First-principles data

Compound  System  Method  Remark  Log10 of the rate per molecule in s⁻¹ under 100 Pa of the co-reactant (200 °C)  Log10 of the rate per molecule in s⁻¹ under 100 Pa of the co-reactant (300 °C)  Log10 of the rate per molecule in s⁻¹ under 100 Pa of the co-reactant (400 °C)
gas-phase reaction Sn(hmds)2 + HF → SnF(hmds) + SiMe3(NHSiMe3)  hmds: bis(trimethylsilyl)amido  transition-state theory on ωB97M(2)//PBE0-D3(BJ)  not checked against measurements; the reactants first form a complex; the barrier from the reactants' complex may be much higher  5.3  4.8  4.4